DFT results

[r²SCAN+rVV10] P42/nmc-phase HfO₂ whose cation sites are 6.25% La and whose O sites are 1.56% vacant, the vacancies compensating the dopant, epitaxially strained to the (001) plane of the polar phase at -1% biaxial strain, in its own lowest-energy orientation, single Hf₃₀La₂O₆₃ SQS (remark: this method missed its lab check; the tetragonal cell is distorted, and is tetragonal only on average): energy relative to the polar Pca21 film = 34.5 meV per formula unit
[HSE] alpha-Al₂O₃ in R-3c, interstitial Si atom (Siᵢ), net charge +2 e: distance from Si to O (the 3 nearest O) = 1.66 Å, stretching force constant between Si and O (the 3 nearest O) = 21.5 eV/Å², distance from Si to Al (the nearest Al) = 2.19 Å, stretching force constant between Si and Al (the nearest Al) = 19.8 eV/Å²
[RPBE//rev-vdW-DF2] the reaction Ru(cymene)(tmm)* → Ru(CH2C(CH)CH2)(cymene)* + H* on Ru(0001) precovered with 7.5 O per nm², 1.59 nm² cell, cymene: p-cymene, tmm: trimethylenemethane (remark: the clean surface's value is doubtful): energy of the transition state less that on the clean surface, both relative to the gas = 0.25 eV
[r²SCAN with HSE06 band edges] Ga₃AlP₄ in P-43m, Be-on-Al substitution (Be_Al), ordered phase of the alloy, optimal growth conditions for incorporation, chemical potentials of -0.23 eV (Be) and -1.01 eV (Al) relative to their elemental references (remark: not checked against measurements): formation energy with Fermi level at valence band top (charge +1) = 1.80 eV, formation energy with Fermi level at valence band top (charge -1) = 1.08 eV, formation energy with Fermi level in mid gap = -0.06 eV
[r²SCAN] amorphous In-Zn-O with In:Zn = 1:1, In atom (bonded to 6 O; to 5 O without the defect; 3.18 Å from the defect) at interstitial H (charge -1; as a hydroxyl; nearest metals In at 2.6 Å, In at 2.7 Å, In at 3.2 Å, In at 3.2 Å and In at 3.4 Å) (remark: such values missed their lab check, which had only other elements; a learned potential made the glass; it may ionize in a larger cell; metals trap two of the electrons, and in HSE06 such forms are almost never as stable as charge +1; the sign means little, as η is near 1): quadrupole coupling C_Q of ¹¹⁵In = -299 MHz, field-gradient asymmetry η = 0.92
[RPBE] diffusion of the pair of substitutional S and a vacancy on Si sites along the coincidence interface of tetragonal WSi2(110) with Si-terminated 3C-SiC(111), coincidence-site match of 4:9 surface cells, θ = 0.2°, SiC strain -1.7%, -2.5% (remark: the same calculation in r2SCAN missed its lab check; an idealized interface): migration barrier (along [-111]) = 1.98 eV, migration barrier (in the plane, perpendicular to [-111]) = 1.98 eV, migration barrier in the easiest direction minus the bulk's = 0.82 eV, migration barrier in the easiest direction minus the bulk's, plus the segregation energy = -0.53 eV
[ωB97M-V//r²SCAN+rVV10] hexagonal La₂O₃(0001) hydroxylated to 10.0 OH/nm², reaction O-H* + O-AlCl2* → (O)2AlCl* + HCl (later ligand exchange; following O-H* + AlCl3 → O-AlCl2* + HCl; the grafted Al is bonded to one O and one OH of the surface), surface supercell of 1.20 nm² (remark: r2SCAN+rVV10 missed its lab check on barriers; the initial surface has a lower form; the products lie above the transition state; the saddle covers only part of the step): activation barrier = 0.25 eV
[HSE06 on r²SCAN+rVV10 geometries] freestanding (001)-oriented HfO₂ thin film 6 cation layers thick, cut from the ferroelectric orthorhombic Pca2_1 phase, [001] polar axis, two-sided H₂O adsorption, 4 per side per 26 Å² cell, sides defined by the as-cut polarization (remark: not checked against measurements; the film left that phase as it relaxed, and what it became depends on the search; some molecules are loosely bound and turn easily; sensitive to the arrangement of H; the k-mesh can miss a band edge): ionisation energy (polarization's negative face) = 7.39 eV, electron affinity (polarization's negative face) = 2.63 eV
[HSE] diamond cubic Si in Fd-3m, Au–Bi defect pair (Au_Si–Bi_Si), charge +1, spin 3/2, about C3v symmetry, nucleus: Au with 3 Si at 2.41 Å and 1 Bi at 2.75 Å, part of the defect and with the most spin (remark: the ground state is unsure): net spin on the atom (in its Voronoi cell) = 0.465 electrons, net s spin on the atom (in its PAW sphere) = 0.013 electrons, net p spin on the atom (in its PAW sphere) = 0.202 electrons, net d spin on the atom (in its PAW sphere) = 0.100 electrons
[rev-vdW-DF2] α-cristobalite SiO₂(101) surface with 4.9 single silanol groups per nm², band of the bend of SiH bonded to two N and O (the lower in wavenumber of 2 such; one mode per cell) at the reacting site after the step O-SiMe3* + SiH(NMe2)3 → O-SiH(NMe2)2* + SiMe3(NMe2) (earlier: SiMe3(NMe2) binds at O-H and loses NMe2 as HNMe2), simulation cell of 1.6 nm² (remark: such values missed their lab check in r2SCAN+rVV10; the product may have lower forms): harmonic wavenumber = 809 cm-1
[r²SCAN] amorphous In-Ga oxide (In:Ga = 1:2), Ga atom (bonded to 5 O; 3.57 Å from the defect) at interstitial H (charge -1; as H on metal; nearest metals In at 1.8 Å, Ga at 2.3 Å, Ga at 2.5 Å, In at 3.0 Å and In at 3.1 Å) (remark: not checked against measurements; a learned potential made the glass; usually not the lowest form at this charge; without the cell's charged background, about 0.2 eV higher per unit of positive charge; with the core hole its sign may differ): initial-state Ga 1s binding-energy shift (relative to its element's mean in the defect-free film) = -0.17 eV, initial-state Ga 1s binding-energy shift (relative to the same atom without the defect) = -0.04 eV
[r²SCAN ΔSCF on r²SCAN+rVV10 geometries] hydroxylated wurtzite ZnO(0001), with 5.6 bridging OH per nm², surface Zn atom (bonded to 4 O; 1.3 Å below the adsorbate-free surface's top heavy atom; one of 4 alike) beside intact adsorbed C2H4, coverage 0.92 per nm² (remark: the slab has an unscreened polarization field; a bond of the surface opens): final-state (screening) part of the Zn 2p3/2 shift (relative to the substrate's own line) = 0.19 eV